We ran LC-ωPBE-D3(BJ)/SMD//B3LYP-D4 on the reaction Sn(OH)3-OSn(OH)2CH3 + HF (aqueous Sn–O cleavage, tin-oxo resist cluster model) (3 additional explicit water molecules, 1 M etchant, pathway in which the metal first binds the incoming group) (remark: this method missed its lab check; in ωB97M-V/SMD it lies below a neighboring minimum, so is no barrier from that side; includes the metal's uptake of water; the metal may hold too few waters; forms with a further bridge, which can be much lower, were left out) and found that its free energy of the third transition state (Sn-O bond breaking) with respect to the isolated reactants at 25 °C is -32.3 kJ/mol.

We ran B2GP-PLYP-D3(BJ)//ωB97X-D3(BJ) on the gas-phase ion-pair formation e⁻ + MgF(NH2) → Mg(NH2)⁺ + F⁻ + e⁻ (remark: not checked against measurements) and found that its thermodynamic threshold (T = 0 K) is 9.80 eV.

We ran optB88-vdW on rev-vdW-DF2 geometries on an ordered monolayer of the phosphonic acid C4H11O3P (R-PO(OH)2 → RPO3H* + ½ H2, R = butyl) on clean W(110) (3.54 molecules/nm², 1 per cell) (remark: not checked against measurements) and found that its per-molecule reaction energy ΔEr (from the uncoated surface and gaseous reactant, ΔEr < 0 favorable) is -3.16 eV.

When an O atom (bonded to 1 In, 1 Ga and 2 Zn; 3.67 Å from the defect) at interstitial H (charge +1; as a hydroxyl; nearest metals Zn at 2.4 Å, Zn at 2.5 Å, In at 2.8 Å, Ga at 3.0 Å and In at 3.1 Å) in a-In–Ga–Zn–O with cation ratio In:Ga:Zn = 2:1:2 is calculated with LAK on r2SCAN geometries (remark: such values missed their lab check; a learned potential made the glass), the ¹⁷O C_Q is 2.20 MHz.

We ran r2SCAN ΔSCF on r2SCAN+rVV10 geometries on an F atom (bonded to Hf of the surface) of intact adsorbed ClF3 on hydroxylated monoclinic HfO2(-111) surface (2.3 terminal OH/nm², 2.3 bridging OH/nm²) (0.76 nm⁻² coverage) (remark: its lab check passed, but had no case like this; partly dissociated, with a bond stretched by over 18%; at best metastable, as a reacted form is lower; less sure, as electrons probably drifted into a level that the hole pulls down) and found that its F 1s binding energy (referenced to the vacuum level of the adsorbate-free surface, calibrated to one measured line) is 689.45 eV.

We ran r2SCAN+rVV10 on the reaction CH2CH(CH3)2* → H* + CH2C(CH3)2(g) (β-hydride elimination; the group's β H atom goes to the Si atom that bore the alkyl) at the two atoms of one dimer (Si-CH2CH(CH3)2 and Si-H) on otherwise hydrogen-terminated Si(001)-2×1 surface (periodic cell with a 2.36 nm² cross section) (remark: not checked against measurements) and found that its barrier height ΔE‡ is 2.89 eV and its backward activation energy from the adsorbed product complex is 1.60 eV.

We ran rev-vdW-DF2//r2SCAN+rVV10 on the reaction Ge-O-H* + Hf(NMe2)4 → Ge-O-Hf(NMe2)3* + HNMe2 (next cycle's ligand exchange; following O-H* + GeCl4 → O-GeCl3* + HCl and then O-GeCl3* + H2O → O-GeCl2(OH)* + HCl and then O-GeCl2(OH)* + H2O → O-GeCl(OH)2* + HCl and then O-GeCl(OH)2* + H2O → O-Ge(OH)3* + HCl; the grafted Ge is bonded to one O of the surface) on α-cristobalite SiO2(101) with 4.9 single silanols per nm² (1.63 nm² cell) (remark: r2SCAN+rVV10 missed its lab check on barriers; a barrierless path may exist; a lower path may exist; includes a rearrangement after desorption) and found that its energetic span of the reaction path, desorption included (largest rise from any state to a later one) is 0.26 eV.

When polar orthorhombic (Pca21) Hf0.5Zr0.5O2 with Ge on 6.25% of the cation sites ((111) film at -1% biaxial strain, one quasi-random Hf15Zr15Ge2O64 cell, uniform polarization reversal with oxygen crossing the cation planes, through Pbcm) is calculated with LDA (remark: the same calculation in r2SCAN+rVV10 missed its lab check; real films switch at far lower fields), the intrinsic coercive field from the maximum slope of the switching path, forward is 16.7 MV/cm and the ideal coercive field from the steepest point of the switching energy profile, backward is 17.0 MV/cm.

When a single Ru adatom on the Cu_0.75Ga_0.25 top layer of Cu(111) is calculated with transition-state theory on r2SCAN+rVV10 (remark: not checked against measurements; the added element's arrangement is assumed; only a scale, as the barrier is under 3 kT), the single-path hopping rate in the most favorable direction at 250 °C is 1.5e+11 s⁻¹ and the single-path hopping rate in the most favorable direction at 400 °C is 2.7e+11 s⁻¹.

When an O atom (of a hydroxyl; neighbours Zn at 2.03 Å (which has 4 O), Zn at 2.12 Å (4 O), Zn at 2.13 Å (4 O); H at 0.972 Å; 0.97 Å from the defect) at interstitial H (charge +1; as a hydroxyl; nearest metals Zn at 2.5 Å, Zn at 2.5 Å, Zn at 2.5 Å, Zn at 2.9 Å and Ga at 2.9 Å) in amorphous Ga-Zn mixed oxide with a molar Ga-to-Zn ratio of 1:2 is calculated with HSE06 on r2SCAN geometries (remark: such values missed their lab check; a learned potential made the glass), the ¹⁷O C_Q is -6.16 MHz and the ηQ is 0.45.

We ran HSE06 at r2SCAN's lattice on B on Si's site in Si2N2O [Cmc21] (charge -1, C1 symmetry, local vibrational mode: the highest of 3, mostly of atoms other than the defect's B, in a phonon gap) (remark: its lab check passed, but had no case like this) and found that its ω_harm is 853 cm⁻¹.

When the loss of one O atom from adsorbed CHCHO to the Mo(321) surface, leaving C2H2* and O* is calculated with harmonic transition-state theory on optB88-vdW//rev-vdW-DF2 (remark: the same calculation in rev-vdW-DF2 missed its lab check on barriers), the log10(kf/s⁻¹) at 200 °C is 9.7, the log10(kf/s⁻¹) at 300 °C is 10.3, the log10(kf/s⁻¹) at 400 °C is 10.7 and the log10(k_rev/s⁻¹) at 300 °C, per site at unit coverages is -5.6.